BaSrAg2P2 (P-3m1), Ge substituting for P, 1 in 8 by HSE06 (remark: doubtful) -> total spin magnetic moment of the cell 0.000 Bohr magnetons, max. atomic spin moment ms 0.000 Bohr magnetons